DFT results

Crystal, Space group, System, Method, Remark, Result
orthorhombic CuMnSbO4, "Pnma, orthorhombic", -, PBE+U, -, heat of formation -1.5 eV per atom
tetragonal Ba3Ru2O7, "I4/mmm, tetragonal", +2% uniaxial strain parallel to [001], DFT-PBEsol, -, cell volume per atom 14 Å3/atom
orthorhombic Ta5AlC6, "Pmmm, orthorhombic", -, rev-vdW-DF2, -, density of states N(E) averaged over approximately E_F ± 0.4 eV 0.279 states/eV per atom
tetragonal Co (cobalt), "I4/mmm, tetragonal", -, PET-OMat-S (machine-learned potential), doubtful: the cell is unstable against strain in DFT, elastic constant C11 159.1 GPa; elastic constant C12 218.2 GPa; elastic constant C13 147.8 GPa; elastic constant C33 268.8 GPa; elastic constant C44 125.8 GPa
HfCuGe, I4/mmm, -, vdW-DF2, -, calculated energy gap 0.0 eV
monoclinic Sn2PbSi5, "Cm, monoclinic", -, DFT (LDA), -, density of states N(E) averaged over approximately E_F ± 0.2 eV 0.075 states/eV per atom
Ga3P2As, Imm2, -1.2% uniaxial strain along [001], GFN1-xTB (tight binding), -, ΔE vs. the undeformed cell 0.688 meV/atom; axial stress under uniaxial loading (tensile positive) -0.798 GPa
rhombohedral LaScCO, "R3m, rhombohedral", -, DFT-PBE, -, cell volume per atom 16 Å3/atom
tetragonal YBaCuMnO5, "P4mm, tetragonal", -, CHGNet 0.3.0 (machine-learned potential), -, Voigt–Reuss–Hill shear modulus 38.84 GPa; Hill-averaged Young's modulus 103.5 GPa; elastic constant C11 195.0 GPa; elastic constant C12 127.5 GPa; elastic constant C13 68.72 GPa; elastic constant C33 101.5 GPa
trigonal HfZr2N3, "P-3m1, trigonal", "biaxial ε_∥ = +1%, (0001) plane", DFT-PBE, -, cell parameter a 3.266 Å; c lattice constant 15.75 Å; crystallographic density D_x 9.201 g/cc; avg. NN distance r_NN 2.282 Å; shortest Hf nearest-neighbour distance 2.259 Å; distance from Hf to its farthest first-shell neighbor 2.269 Å
ScLuF6, P2/m, -, DFT-PBE, -, θ_D from elastic constants 360.6 K
MgZn3O4, Pmm2, +0.75% biaxial strain in the (001) plane, DFT-PBE, doubtful, m_h* (harmonic average over directions) 0.598 mₑ